Computed values

When the band of the O-H stretch of weakly hydrogen-bonded OH bonded to Si (the higher in wavenumber of 2 such; 2 modes per cell) at the reacting site before the step O-HfCl3* + O → O-HfOCl2* + Cl (earlier: HfCl4 binds at O-H and loses Cl as HCl) on hydroxylated α-cristobalite SiO2(101) (single silanols, 4.9 OH/nm²) (1.6 nm² cell) is calculated with r2SCAN+rVV10 (remark: not checked against measurements), the infrared intensity (per cell, field normal to the surface) is 80 km/mol.